amorphous SiO2 with a surface OH concentration of 4.1 per nm², reaction O-H* + O-AlCl2* → (O)2AlCl* + HCl (later ligand exchange; following O-H* + AlCl3 → O-AlCl2* + HCl; the grafted Al is bonded to one O and one OH of the surface), 1.45 nm² surface cell | transition-state theory on r2SCAN+rVV10 (remark: this method missed its lab check on barriers; one patch of a glass that a learned potential made; the products lie above the transition state) | log10 of the rate constant of crossing the barrier in s⁻¹ (100 °C) -3.9 | log10 of the rate constant of crossing the barrier in s⁻¹ (200 °C) -0.3 | log10 of the rate constant of crossing the barrier in s⁻¹ (300 °C) 2.1 | log10 of the rate constant of crossing the barrier in s⁻¹ (400 °C) 3.8
clean Si(001)-2×1 with rebonded SB steps, reaction AsH2C(CH3)3(g) → AsHC(CH3)3* + H* (dissociative adsorption) at two neighbouring rebonded atoms at a step's foot (bare Si and bare Si), 4.73 nm² cell | transition-state theory on rev-vdW-DF2//r2SCAN+rVV10 (remark: r2SCAN+rVV10 missed its lab check on barriers; other bonds change too; the steps were kept buckled, though a level form with spins is lower in some methods) | log10 of the rate constant of crossing the barrier in s⁻¹ (from the adsorbed state, 400 °C) 11.7 | log10 of the rate constant of crossing the barrier in s⁻¹ (from the adsorbed state, 600 °C) 11.9 | log10 of the rate constant of crossing the barrier in s⁻¹ (from the adsorbed state, 800 °C) 12.1 | log10 of the rate constant of crossing the barrier in s⁻¹ (from the adsorbed state, 1000 °C) 12.2
clean Si0.5Ge0.5(001)-(2×1) strained to Si (−2.0%), reaction GeH4(g) → GeH3* + H* (dissociative adsorption) at the two atoms of one dimer (bare Si and bare Si), 2.36 nm² surface cell | transition-state theory on r2SCAN+rVV10 (remark: this method missed its lab check on barriers; one random arrangement of the alloy) | log10 of the rate constant of crossing the barrier in s⁻¹ (from the adsorbed state, 800 °C) 10.0 | log10 of the rate constant of crossing the barrier in s⁻¹ (from the adsorbed state, 1000 °C) 10.4